Formula; Symmetry; System; Method; Remark; Result
SbGaSe2Te; -; 2D slab, -0.5% biaxial strain in its plane; MACE-MPA-0 (machine-learned potential); -; "energy relative to the unstrained cell 0.332 meV/atom; mean in-plane stress, positive in tension -0.394 N/m"
InAl2N3; Cmc2_1; -; DFT-r2SCAN; doubtful; hole mass (harmonic mean over directions) 0.769 m_e
Ba2SrTi3O9; Pm; +2.4% biaxial strain in the (001) plane; DFT-PBEsol; -; "energy relative to the unstrained cell 8.617 meV/atom; mean in-plane stress, positive in tension 4.880 GPa"
TiPtPd2Si4; Pm; +6.75% shear strain between [010] and [001]; PET-OMAD-S (machine-learned potential); -; "energy relative to the unstrained cell 15.95 meV/atom; shear stress 5.106 GPa"
W5Mo; Cmmm; -3% uniaxial strain along [100]; DFT-PBE; -; "lattice constant a 3.084 Å; lattice constant b 4.547 Å; lattice constant c 13.58 Å; density 17.70 g/cm³; mean distance to the nearest neighbour 2.737 Å; shortest distance from Mo to its first shell of neighbours 2.731 Å"
SnSrTi2O6; Fm-3m; -; DFT-PBEsol; -; formation energy -2.8 eV per atom
InGaAlSb3; Cm; -; PET-MAD-S 1.6 (machine-learned potential); -; formation energy -0.2 eV per atom
Cs2LiMnC6N6; Fm-3m; -; DFT (LDA); -; largest spin moment on one atom 1.751 μB
Ge2SiN4; Imma; -; SevenNet-0+D3(BJ) (machine-learned potential); -; volume 9 Å³ per atom
Li2ZrWO6; R3; -1.5% biaxial strain in the (0001) plane; DFT-PBEsol; doubtful; hole mass (harmonic mean over directions) 2.054 m_e
In3GaAl2P6; P3m1; -; DFT (LDA); -; mean electron effective mass 0.13 electron masses
VTaC2; R-3m; +1.5% uniaxial strain along [0001]; PET-OMat-S (machine-learned potential); -; "energy relative to the unstrained cell 2.802 meV/atom; uniaxial stress, positive in tension 5.818 GPa"
rhombohedral perovskite KNbO3; -; -; HSE06@PBE; -; theoretical band gap 4.3 eV
SrCeO3; P3m1; -1% biaxial strain in the (0001) plane; PBEsol0; -; theoretical smallest direct gap 4.379 eV
BaSrMnWO6; F-43m; -; DFT-PBEsol; -; "lattice constant a 8.073 Å; density 7.067 g/cm³; mean distance to the nearest neighbour 2.131 Å; shortest distance from O to its first shell of neighbours 1.927 Å; longest distance from O to its first shell of neighbours 2.109 Å"
CdIn2Se4; Fmm2; -; MACE-MPA-0 (machine-learned potential); -; volume 31 Å³ per atom